{"formula": "Si3Ge3N8", "sg": "Pm", "case": "Sb substituting for Ge (site 1 of 3), 1 in 6", "xc": "PBE+D3", "calculated width of the largest electronic gap close to EF [eV]": 1.560, "calculated energy gap between occupied and unoccupied states [eV]": 0.000}
{"formula": "monoclinic S6 Sn2 Ti1", "sg": "C2/m", "case": "ultrathin sheet, 2-layer slab", "xc": "r2SCAN", "IP [eV]": 6.7}